DFT results

DD-PBE0 on HSE06 geometries run on orthorhombic HfO2 (Pca21, no. 29), La_Hf-Ta_Hf pair, charge +1, spin 1/2, about C1 symmetry, nucleus: Ta with 7 O at 1.93 to 2.24 Å, part of the defect, 5.1 Å from the atom with the most spin (remark: a lower, rearranged state exists; the electron may be partly the host's own) finished: net spin on the atom (in its Voronoi cell) = 0.000 electrons